First-principles data

crystal; system; functional; remark; result
bare W(110) slab; "reaction MoO2Cl2 → MoO2Cl* + Cl* at a full inhibitor layer of butanal (bound by butanal → C4H7O* + ½ H2; 4.0 per nm²), less one molecule per cell,, 1.48 nm² cell, gas at 10 Pa"; transition-state theory on optB88-vdW//r²SCAN+rVV10; "not checked against measurements; an unconfirmed saddle; the product can fall back, so it assumes a further step that takes 1 s; with estimated vibrations"; "log10(r_net / s⁻¹) per site at 250 °C, competing reactions neglected -1.1; log10(r_net / s⁻¹) per site at 400 °C, competing reactions neglected -0.8; log10(r_net / s⁻¹) per site at 550 °C, competing reactions neglected -0.7"
a-Al2O3 with an OH site density of 7.2 sites/nm²; "reaction C6H5S* + H2 → PhSH + H* at a full inhibitor layer of benzenethiol (bound by PhSH + OH* → C6H5S* + H2O; 2.7 per nm²), 1.11 nm² cell, gas at 10 Pa"; transition-state theory on ωB97M-V//r²SCAN+rVV10; "r2SCAN+rVV10 missed its lab check on layers' densities and losses; a higher saddle may lie on the way; includes a surface proton's move; one patch of a glass that a learned potential made; other bonds change too; the loss may only thin the layer; the reference surface relaxed to a lower form; the slab has a lower form"; "log10(r_net / s⁻¹) per site at 150 °C, competing reactions neglected -14.8; log10(r_net / s⁻¹) per site at 250 °C, competing reactions neglected -11.5; log10(r_net / s⁻¹) per site at 350 °C, competing reactions neglected -9.3; log10(r_net / s⁻¹) per site at 450 °C, competing reactions neglected -7.7"
methylated a-SiO2 (SiOCH model) with 2.8 Si-CH3 and 1.4 OH per nm²; "reaction [C8H17O3P]H* + RuO4 → [C8H17O3P]ORuO2(OH)* at a full inhibitor layer of octylphosphonic acid (bound by OctPO3H2 + OH* → PC8H18O3* + H2O; 0.7 per nm²), 1.45 nm² cell, gas at 10 Pa"; transition-state theory on ωB97M-V//r²SCAN+rVV10; "not checked against measurements; its electronic state is in doubt; one patch of a glass that a learned potential made; the slab may have a lower form; with estimated vibrations"; "log10(r_net / s⁻¹) per site at 150 °C, competing reactions neglected -6.6; log10(r_net / s⁻¹) per site at 250 °C, competing reactions neglected -5.2; log10(r_net / s⁻¹) per site at 350 °C, competing reactions neglected -4.2"
bare Cu(111) slab; "reaction Ru(dmbd)(CO)3 → Ru(dmbd)(CO)2* + CO* (Ru(dmbd)(CO)3 = tricarbonyl(2,3-dimethylbutadiene)ruthenium) at a full inhibitor layer of acetylacetone (enol) (bound by Hacac → C5H7O2* + ½ H2; 2.7 per nm²), 1.48 nm² cell, gas at 10 Pa"; transition-state theory on optB88-vdW//r²SCAN+rVV10; "not checked against measurements; the inhibitors move aside, over an unknown barrier; the product can fall back, so it assumes a further step that takes 1 s; with estimated vibrations"; "log10(r_net / s⁻¹) per site at 150 °C, competing reactions neglected -25.0; log10(r_net / s⁻¹) per site at 250 °C, competing reactions neglected -23.4; log10(r_net / s⁻¹) per site at 350 °C, competing reactions neglected -22.3"
amorphous Si3N4 with 4.3 NH2 and 4.3 NH per nm²; "reaction N-H* + MoO2Cl2 → N-MoO2Cl* + HCl at a full inhibitor layer of butyltrihydroxysilane (bound by Si(nBu)(OH)3 + NH2* → SiC4H11O3* + NH3; 3.4 per nm²), less one molecule per cell,, 1.16 nm² cell, gas at 10 Pa"; transition-state theory on ωB97M-V//r²SCAN+rVV10; "not checked against measurements; an unconfirmed saddle; its edge-sharing tetrahedra may be unusually reactive; one patch of a glass that a learned potential made; the reference layer relaxed to a lower form; the separated products may be too high; the slab has a lower form; with estimated vibrations"; "log10(r_net / s⁻¹) per site at 250 °C, competing reactions neglected 2.6; log10(r_net / s⁻¹) per site at 400 °C, competing reactions neglected 2.4; log10(r_net / s⁻¹) per site at 550 °C, competing reactions neglected 2.3"
bare Ru(0001) slab; "reaction [C5H9O2]* + HfCp(NMe2)3 → NMe2* + [C5H9O2]Hf(C5H5)(NMe2)2* (HfCp(NMe2)3 = (cyclopentadienyl)tris(dimethylamido)hafnium) at a full inhibitor layer of pivalic acid (bound by tBuCOOH → C5H9O2* + ½ H2; 3.8 per nm²), less one molecule per cell,, 1.57 nm² cell, gas at 10 Pa"; transition-state theory on optB88-vdW//r²SCAN+rVV10; "not checked against measurements; from a constrained structure, not a true saddle; the final products' energy is unknown; with estimated vibrations"; "log10(r_net / s⁻¹) per site at 150 °C, competing reactions neglected -28.3; log10(r_net / s⁻¹) per site at 250 °C, competing reactions neglected -24.2; log10(r_net / s⁻¹) per site at 350 °C, competing reactions neglected -21.4"
a-HfO2 with an OH site density of 6.7 sites/nm²; "reaction O-H* + HfCl4 → O-HfCl3* + HCl at a full inhibitor layer of butanethiol (bound by BuSH + OH* → C4H9S* + H2O; 3.3 per nm²), less one molecule per cell,, 1.19 nm² cell, gas at 10 Pa"; transition-state theory on r²SCAN+rVV10; "not checked against measurements; an unconfirmed saddle; one patch of a glass that a learned potential made; the separated products may be too high; with estimated vibrations"; "log10(r_net / s⁻¹) per site at 150 °C, competing reactions neglected 2.2; log10(r_net / s⁻¹) per site at 250 °C, competing reactions neglected 4.0; log10(r_net / s⁻¹) per site at 350 °C, competing reactions neglected 4.1"
bare Mo(110) slab; "reaction MoOCl4 → MoOCl3* + Cl* at a full inhibitor layer of aniline (bound by aniline → C6H6N* + ½ H2; 2.6 per nm²), 1.54 nm² cell, gas at 10 Pa"; transition-state theory on rev-vdW-DF2//r²SCAN+rVV10; "not checked against measurements; each molecule is taken to wait as the bound ion; from a constrained structure, not a true saddle; the adsorbed precursor is ionized, so this holds only at about one per cell; the inhibitors move aside, over an unknown barrier; the product can fall back, so it assumes a further step that takes 1 s; the top may be a constrained point on the way into the layer; with estimated vibrations"; "log10(r_net / s⁻¹) per site at 250 °C, competing reactions neglected -9.3; log10(r_net / s⁻¹) per site at 400 °C, competing reactions neglected -7.3; log10(r_net / s⁻¹) per site at 550 °C, competing reactions neglected -6.4"
(2×1)-reconstructed Si0.5Ge0.5(100) with each dimer atom capped by one H; reaction Ge-H* + SiMe3(NMe2) → Ge-SiMe3* + HNMe2 (SiMe3(NMe2) = (dimethylamino)trimethylsilane), 1.22 nm² cell, gas at 10 Pa; transition-state theory on optB88-vdW//r²SCAN+rVV10; "r2SCAN+rVV10 missed its lab check on sticking probabilities; one random arrangement of the alloy"; "log10(r_net / s⁻¹) per site at 150 °C, competing reactions neglected -7.3; log10(r_net / s⁻¹) per site at 250 °C, competing reactions neglected -6.3; log10(r_net / s⁻¹) per site at 350 °C, competing reactions neglected -5.6; log10(r_net / s⁻¹) per site at 450 °C, competing reactions neglected -5.0"
bare C54-TiSi2(001); "reaction AcOH → C2H3O2* + H* (by C-H scission; AcOH = acetic acid), 1.57 nm² cell, gas at 10 Pa"; transition-state theory on rev-vdW-DF2//r²SCAN+rVV10; "this method missed its lab check on sticking probabilities; assumes that the H is carried off; includes a rearrangement of the surface; other bonds change too; the slab has a lower form; with estimated vibrations"; "log10(r_net / s⁻¹) per site at 150 °C, competing reactions neglected -4.7; log10(r_net / s⁻¹) per site at 250 °C, competing reactions neglected -1.3; log10(r_net / s⁻¹) per site at 350 °C, competing reactions neglected 0.9; log10(r_net / s⁻¹) per site at 450 °C, competing reactions neglected 1.2"